First-principles data

## LuY2Cu (P4/mmm, no. 123)
TM results
formation energy: -0.03 eV per atom

## CaMgAg2 (C2/m, no. 12)
hybrid DFT (HSE06) results
volume: 23.6 Å³ per atom

## CuIn (P6/mmm, no. 191)
DFT (r2SCAN) results
phonon-limited resistivity at 300 K: 8.7 μΩ cm

## ZrGa2-type TiAl2, -2% equibiaxial strain in (100)
hybrid DFT (HSE06) results
computed band gap: 0.00 eV

## Ga3SeS2 (P-1, no. 2)
PET-OMat-S+D3(BJ) (machine-learned potential) results
volume: 22.6 Å³ per atom

## Ag2PtF6 (R-3)
DFT-LDA results
remark: doubtful: it relaxed to a cell whose proportions differ from the given one's by over 8%
lowest optical phonon at the zone centre (negative if imaginary): 56.27 cm⁻¹

## Sc2S (P-3m1, no. 164), constrained to the Sc2Se lattice
hybrid DFT (HSE06) results
computed band gap: 0.00 eV

## Rb2TaNbS6 (Imm2, no. 44)
DFT (r2SCAN) results
hole mass (harmonic mean over directions): 0.958 m_e
shear modulus (Hill average): 8.59 GPa
Young's modulus (Hill average): 23.15 GPa
Poisson's ratio (Hill average): 0.347
longitudinal speed of sound in a polycrystal: 3.086 km/s
transverse speed of sound in a polycrystal: 1.493 km/s

## zinc germanium arsenide (I-42d, no. 122), constrained to the ZnGeP2 lattice
mBJ results
computed band gap: 1.34 eV
experiment: unstrained ZnGeAs2 (chalcopyrite, I-42d): band gap 1.16 eV

## ZrRuIrAl (Imm2, no. 44)
hybrid DFT (HSE06) results
volume: 15.3 Å³ per atom

## diyttrium carbide electride, -1.6% equibiaxial strain in (0001)
DFT (r2SCAN) results
remark: without LO-TO splitting
highest zone-center phonon: 420 cm⁻¹

## TaPd2Ni (P4/mmm, no. 123)
DFT (PBEsol) results
bulk modulus: 233 GPa

## RuAu3 (P-6m2, no. 187)
HISS results
magnetic moment: 0.59 μB per atom

## Na2CaPbCl6 (R3, no. 146)
DFT-LDA results
formation energy: -2.08 eV per atom

## OsTlOCl4 (C2/m, no. 12), +3% equibiaxial strain in (100)
r²SCAN+rVV10 results
volume: 22.2 Å³ per atom

## Li2TiI6 (R-3, no. 148)
DFT-LDA results
lowest optical phonon at the zone centre (negative if imaginary): 51.99 cm⁻¹

## SrMgAgBi (F-43m, no. 216)
DFT (PBEsol) results
shear modulus (Hill average): 7.53 GPa
Young's modulus (Hill average): 21.30 GPa
elastic constant C11: 66.86 GPa
elastic constant C12: 29.08 GPa
elastic constant C44: 3.61 GPa
Poisson's ratio (Hill average): 0.415

## MgHgS2 (P3m1, no. 156), uniaxial strain ε = +0.75% along [1-100]
PET-OMAD-S (machine-learned potential) results
volume: 23.9 Å³ per atom

## SrZn3Si (I4mm, no. 107)
LAK results
volume: 20.0 Å³ per atom

## FrRbNa2OBr2 (I4mm)
DFT (r2SCAN) results
volume: 30.3 Å³ per atom

## CuHf3N4 (Pm-3m)
DFT (PBEsol) results
lowest optical phonon at the zone centre (negative if imaginary): 92.28 cm⁻¹
electron-phonon coupling constant λ: 0.398
electrons' mean free path at 300 K: 7.252 nm

## LaRhSiN (P4/nmm, no. 129)
hybrid DFT (HSE06) results
computed band gap: 0.00 eV

## Al3PSb2 (P3m1, no. 156)
DFT (PBEsol) results
remark: doubtful: the gap is so narrow that the bands may be crossed or inverted
computed smallest direct gap: 0.032 eV

## KSc2FeO6 (R-3, no. 148), constrained to the KLa2FeO6 lattice
DFT (r2SCAN) results
lowest optical phonon at the zone centre (negative if imaginary): 49.46 cm⁻¹